At the HSE06 on r2SCAN geometries level, a Ga atom (bonded to 4 O and 1 H; to 5 O without the defect; 1.92 Å from the defect) at an O vacancy holding two H (charge +2; as one H on metal and a hydroxyl; the missing O was bonded to 3 Ga; nearest metals Ga at 1.7 Å, Ga at 2.1 Å, Ga at 2.9 Å, Ga at 3.3 Å and Ga at 3.4 Å) in amorphous Ga2O3 (remark: such values missed their lab check; a learned potential made the glass) shows a C_Q(⁷¹Ga) of 29.4 MHz. According to TASK on r2SCAN geometries, Zn<sub>2</sub>SnO<sub>4</sub> (P<sub>4122</sub>) doped with Mo on 6.25% of the Sn sites (7.7×10²⁰ cm⁻³) (periodically repeated neutral dopants, lattice constants fixed at the undoped r2SCAN values, no SOC) (remark: not checked against measurements) has a magnetic moment per impurity atom of 2 μB, a Mo magnetic moment of 1.80 μB and a magnetic moment on the neighbours of Mo of -0.04 μB. At the DD-r2SCAN level, a Ti atom occupying a Hf lattice site in HZO (HfZrO<sub>4</sub>) [Pc] (net magnetization 1 μB (q = -1), 2 μB (q = -2)) (remark: such values missed their lab check) shows a Franck–Condon energy E<sub>FC</sub> in final charge state -1, from the ground-state geometry of initial charge state -2 of 0.99 eV, a dimensionless Huang–Rhys coupling constant S for the defect relaxing in charge state -1 from its charge -2 geometry of 16, an effective phonon frequency ħΩ for charge state -1 in the -1/-2 configuration coordinate diagram of 55 meV, a Franck–Condon energy E<sub>FC</sub> in final charge state -2, from the ground-state geometry of initial charge state -1 of 0.90 eV, a dimensionless Huang–Rhys coupling constant S for the defect relaxing in charge state -2 from its charge -1 geometry of 16 and an effective phonon frequency ħΩ for charge state -2 in the -1/-2 configuration coordinate diagram of 50 meV. According to r²SCAN, a-SiOₓ with x = 1.5 and one extra Ti atom (charge state q = +3, lowest-energy site per supercell, averaged over supercells) (remark: the glass is a bond-switching model) has a total magnetic moment of 1 μB. According to r2SCAN ΔSCF, a Hf atom occupying an In lattice site in zinc-blende indium(III) phosphide (charge +1, atom: P with 1 Hf at 2.50 Å and 3 In at 2.60 to 2.61 Å, 2.5 Å from the defect) (remark: such values missed their lab check, which had only other elements; one k-point can split like atoms by about 0.3 eV) has a P 2p core-level shift relative to the perfect crystal of 0.23 eV, an initial-state contribution to the P 2p core-level shift relative to the perfect crystal of 0.12 eV and a final-state relaxation contribution to the P 2p BE shift from the perfect-lattice value of 0.11 eV. According to rev-vdW-DF2, atomic H adsorbed on Si-terminated Mo3Si(110) precovered with 11.8 O per nm² (1.35 nm² cell) (remark: the surface itself rearranges; the layer has a lower arrangement that the search missed) has a Bader charge on the adsorbate (net) of -0.55 e, a work function shift upon adsorption of 0.04 eV and a wavenumber of the stiffest harmonic adsorbate mode of 2050 cm^-1. At the r²SCAN level, a C atom occupying a La lattice site in cubic lanthana (24d Wyckoff site with 6 oxygen neighbors, average site–O distance 2.45 Å) shows a distance between C and its nearest neighbor O in the +1 charge state of 1.29 angstrom, a distance of the C atom from the lattice site, charge +1 of 1.57 angstrom, a distance between C and its nearest neighbor O in the -1 charge state of 1.30 angstrom and a distance of the C atom from the lattice site, charge -1 of 1.88 angstrom. According to rev-vdW-DF2//r2SCAN+rVV10, the reaction O(surface) + 2 HF(g) → 2 F(surface) + H2O(g) on anatase TiO<sub>2</sub>(001) fluorinated with 4.7 terminal F nm⁻², with 2.3 O nm⁻² each exchanged for 2 F (lateral cell area of 1.28 nm²) (remark: not checked against measurements; a rebuilt layer, which a real surface needn't reach) has a mean differential reaction energy over the range from zero to this coverage of -1.24 eV and an average reaction energy from 1.6 per nm² to this coverage of -1.22 eV.